Calculated properties

formula  case  method  remark  removal energy (at the easiest site found, with any ligands taken from the surface) [eV]
GaN(10-10), with one NH2 on each top Ga and one H on each top N, after adsorbing 2.0 HCl per nm²  removal of one surface atom as NH3(g), 0.99 nm² cell  HSE06//r²SCAN+rVV10  not checked against measurements; an upper bound  0.83
Si(111) surface with every top-layer Si capped by one OH, after 7.8 OH per nm² are exchanged for Cl  removal of one surface atom as SiCl(g), 1.15 nm² surface cell  HSE06//r²SCAN+rVV10  not checked against measurements; an upper bound  6.06
4H-SiC(0001)–H (one H per topmost Si) after Br substitution at 6.1 sites per nm²  removal of one surface atom as SiBr(g), 0.98 nm² surface cell  rev-vdW-DF2//r²SCAN+rVV10  not checked against measurements; an upper bound; on the hexagonally stacked one of this polytype's two terraces  8.63
Ge(110) with 1 ML on-top H (one per top Ge) and 0.7 O/nm² adsorbed  removal of one surface atom as GeO(g), 1.36 nm² surface cell  HSE06//r²SCAN+rVV10  not checked against measurements; an upper bound  3.30